With r2SCAN+rVV10, we obtain for trigonal SnGeTe3 in P-31m (temp. 300 K) a phonon frequency below which 50% of the heat is carried of 30 cm-1 and a phonon frequency below which 90% of the heat is carried of 63 cm-1.
With r2SCAN, we obtain for monoclinic Y4N2S3 in C2/m (temp. 600 K) a phonon frequency below which 50% of the heat is carried of 70 cm-1 and a phonon frequency below which 90% of the heat is carried of 170 cm-1.
With r2SCAN, we obtain for tetragonal MgZrNi2Sb2 in I-42d (temp. 600 K) a phonon frequency below which 50% of the heat is carried of 68 cm-1 and a phonon frequency below which 90% of the heat is carried of 138 cm-1.
Calculations on CaPO3 in P21/c (at 600 K) with r2SCAN yield a phonon frequency below which 50% of the heat is carried of 56 cm-1 and a phonon frequency below which 90% of the heat is carried of 161 cm-1.
With r2SCAN+rVV10, we obtain for orpiment (arsenic trisulfide) (temp. 600 K) a phonon frequency below which 50% of the heat is carried of 47 cm-1 and a phonon frequency below which 90% of the heat is carried of 100 cm-1.
With r2SCAN, we obtain for monoclinic Hf2TiNi2Rh2As4 in Pm (temp. 300 K) a phonon frequency below which 50% of the heat is carried of 47 cm-1 and a phonon frequency below which 90% of the heat is carried of 88 cm-1.
Calculations on monoclinic Sr2TiO(PO4)2 in Cc (temp. 300 K) with r2SCAN yield a phonon frequency below which 50% of the heat is carried of 66 cm-1 and a phonon frequency below which 90% of the heat is carried of 543 cm-1.
Calculations on rhombohedral IrTe6I3 in R-3c (temp. 300 K) with r2SCAN+rVV10 yield a phonon frequency below which 50% of the heat is carried of 34 cm-1 and a phonon frequency below which 90% of the heat is carried of 96 cm-1.
Calculations on SrSbF5 in Pbcm (at 300 K) with r2SCAN yield a phonon frequency below which 50% of the heat is carried of 40 cm-1 and a phonon frequency below which 90% of the heat is carried of 282 cm-1.
Calculations on orthorhombic BaBiO(BO3) in Pnma (temp. 300 K) with r2SCAN yield a phonon frequency below which 50% of the heat is carried of 42 cm-1 and a phonon frequency below which 90% of the heat is carried of 169 cm-1.
Calculations on trigonal CuRhAsO6 in P-31c (temp. 300 K) with r2SCAN yield a phonon frequency below which 50% of the heat is carried of 89 cm-1 and a phonon frequency below which 90% of the heat is carried of 220 cm-1.
Calculations on triclinic BaGeB2Se6 in P1 (temp. 300 K) with r2SCAN yield a phonon frequency below which 50% of the heat is carried of 33 cm-1 and a phonon frequency below which 90% of the heat is carried of 98 cm-1.
With r2SCAN, we obtain for monoclinic LiCaGaN2 in P21/c (temp. 600 K) a phonon frequency below which 50% of the heat is carried of 81 cm-1 and a phonon frequency below which 90% of the heat is carried of 196 cm-1.
Calculations on trigonal MgRu2O6 in P-31m (temp. 600 K) with r2SCAN yield a phonon frequency below which 50% of the heat is carried of 85 cm-1 and a phonon frequency below which 90% of the heat is carried of 268 cm-1.
Calculations on rhombohedral BiNi2InO6 in R3 (temp. 600 K) with r2SCAN+U yield a phonon frequency below which 50% of the heat is carried of 57 cm-1 and a phonon frequency below which 90% of the heat is carried of 114 cm-1.
Calculations on monoclinic Ba2Ni2ClF7 in P21/m (temp. 300 K) with r2SCAN+U yield a phonon frequency below which 50% of the heat is carried of 43 cm-1 and a phonon frequency below which 90% of the heat is carried of 173 cm-1.